First-principles data

- Sr4Hf3TiO11 (Pm): MACE-MPA-0 (machine-learned potential) atomic volume 14.4 Å^3/atom